Calculated properties

RPBE//r²SCAN+rVV10 gives the reaction Mg (adatom) + Al (top layer) → Mg (top layer) + Al (adatom) (incorporation of an adatom) on AlAs(110) clean surface (periodic surface cell, 1.36 nm²) (remark: not checked against measurements) an incorporation energy E$_{inc}$, negative for favourable incorporation of -0.22 eV.

HSE gives a strontium–vacancy defect pair (Sr$_\text{La}$–V$_\text{O}$) in hexagonal La$_{2}$O$_{3}$ (most stable geometry for each charge state) (remark: not checked against measurements) a lowest eigenvalue of the elastic dipole tensor in charge state -1, with the Fermi level at the VBM (positive for lattice expansion) of 6.2 eV, an elastic dipole P$_{mid}$ (intermediate eigenvalue, positive for outward expansion of the crystal), charge -1, E$_{F}$ = VBM of 8.5 eV and a largest eigenvalue of the defect force-dipole tensor at charge -1, with the Fermi level at the valence band edge (positive when the defect expands the lattice) of 9.3 eV.

PBEsol on HSE06 geometries gives a boron–zirconium defect pair (B$_\text{Al}$–Zr$_\text{Al}$) in wurtzite AlN (charge 0, spin 1/2, about C1 symmetry, nucleus: Zr with 5 N at 2.08 to 2.77 Å, part of the defect and with the most spin) (remark: hardly checked against measurements for such a metal; the orbital term is left out, and may be large; the isotropic part lacks core polarization) a Zr-91 spin-dipolar hyperfine constant A$_{dip}$ (A∥ = A$_{iso}$ + 2A_dip) of -14.3 MHz.

HSE06 + one-dimensional multiphonon theory predicts that a vacancy–hydrogen defect pair (V$_\text{Hf}$–H$_\text{i}$) in monoclinic HfO$_{2}$ (spin state with total moment 0 μB for defect charge -1 and 1 μB for defect charge -2, metastable form of the defect at charge -2) (remark: one charge is never the lowest (negative U); the carrier changes its orbital on the way; one vibration describes it poorly; from an extrapolated curve; such values missed their lab check badly, and real capture can be far faster) has a direct nonradiative multiphonon electron capture cross section at T = 300 K, initial charge state -1 of 1.1e-19 cm², a direct nonradiative multiphonon electron capture cross section at T = 150 K, initial charge state -1 of 2.6e-20 cm², a direct nonradiative multiphonon electron capture cross section at T = 450 K, initial charge state -1 of 2.4e-19 cm², a direct multiphonon rate coefficient for electron capture at T = 300 K into the defect with initial charge q = -1 of 1.1e-12 cm³/s and an E$_{a}$ of the electron capture cross section around 300 K, defect initially in charge state -1 of 0.05 eV.

HSE06-D3(BJ)//r²SCAN+rVV10 gives the etch step (*C)3Si• + SF6(g) → (*C)3SiF + SF5(g) (the dangling bond taking F from SF6) on H-terminated 4H-SiC(0001) (one H per surface Si atom) (supercell cross-section 0.98 nm²) (remark: this method missed its lab check on barriers; on the hexagonally stacked one of this polytype's two terraces; semilocal DFT tends to lower or remove radicals' barriers) an energy barrier from the adsorbed reactants to the transition state of 0.34 eV, a transition-state energy relative to the separated reactants of 0.18 eV, a backward activation energy E$_{a}$,b (adsorbed products as reference) of 2.68 eV and an effective activation energy E$_{a}$,eff (largest rise from any state to any subsequent state, desorption included) of 0.34 eV.

r²SCAN predicts that PtSi (space group Pnma) (MnP-type structure, axes b < a < c, in tension along [010], other stresses relaxed) (remark: in r2SCAN the structure is unstable, or nearly so, even before it's strained) has a ΔV/V$_{0}$ at 15% tensile strain of 4.5 %, a ΔV/V$_{0}$ at 16.2% tensile strain of 4.5 % and a ΔV/V$_{0}$ at 17.5% tensile strain of 4.2 %.

LAK on r²SCAN geometries gives a Ga atom (bonded to 4 O; 3.37 Å from the defect) at interstitial H (charge -1; as H on metal; nearest metals Zn at 1.7 Å, Zn at 1.7 Å, Zn at 3.2 Å, Ga at 3.3 Å and Ga at 3.3 Å) in amorphous gallium zinc oxide with an atomic Ga:Zn ratio of 1:1 (remark: such values missed their lab check; a learned potential made the glass; usually not the lowest form at this charge) a quadrupole interaction constant C_Q of the ⁷¹Ga nucleus of 16.9 MHz.

LAK ΔSCF on r²SCAN geometries gives a random atom in amorphous In-Ga-Zn oxide (In:Ga:Zn = 5:1:6) (defect-free) (remark: not checked against measurements; a learned potential made the glass) a mean O 1s core-level binding-energy shift over 56 sites (relative to the O mean in the defect-free film) of -0.03 eV, an O 1s core-level shift (CLS) from the mean O 1s BE of the defect-free film, minimum across 56 sites of -0.74 eV, a highest of 56 site-resolved oxygen 1s binding-energy shifts, with the oxygen mean in the defect-free film taken as zero of 0.94 eV, a 1-sigma scatter of the oxygen 1s core-electron binding energy shift (ΔCEBE) across 56 sites of 0.31 eV, a ΔBE(O 1s) vs. the defect-free film's O mean, avg. of the 3 sites bonded to 2 In + 1 Zn of -0.38 eV and a ΔBE(O 1s) vs. the defect-free film's O mean, avg. of the 11 sites bonded to 2 In + 2 Zn of -0.04 eV.

r²SCAN with half a core hole predicts that an O atom (neighbours In at 2.04 Å (which has 6 O), In at 2.09 Å (6 O), In at 2.18 Å (5 O)) in amorphous indium gallium oxide with an atomic In:Ga ratio of 2:1 (defect-free quenched model 6 in its rearranged, lower-energy state, convolved with a 1 eV broadening function, energy axis calibrated on the observed ZnO peak) (remark: such values missed their lab check; a learned potential made the glass) has an O K-edge absorption onset at a cross section of 0.25 Mb of 531.23 eV, an O K-edge XAS intensity-weighted average energy (IWAE, 528–548 eV) of 538.45 eV, an O K-edge XANES peak energy (peak 1 of 2) of 533.4 eV and an O K-edge absorption peak energy (2nd of 2 peaks) of 540.4 eV.

G0W0@ωB97X-D3(BJ)//ωB97X-D3(BJ) gives gaseous Ta(NtBu)(NEt2) (name: (tert-butylimido)(diethylamido)tantalum) (remark: not checked against measurements) a negative of the energy of occupied level 25 relative to vacuum, counted from the highest, degenerate levels grouped of 27.7 eV.

DD-PBE0 predicts that F on O's site in amorphous Ga-Zn oxide (Ga:Zn = 2:1) (remark: a learned potential made the glass; not checked against measurements) has a spread (1σ) of the +1/-1 defect transition level over sites of 0.27 eV.

PBEsol + Kubo-Greenwood predicts that random substitution of silicon by chlorine in orthorhombic NiSi (space group #62) (3.1 defects per 100 lattice sites, i.e. 6% of the Si sublattice, static lattice, directionally averaged) has a residual electrical resistivity of 80.2 μΩ·cm and a concentration-normalised residual resistivity of the defects of 26 μΩ cm per % of sites.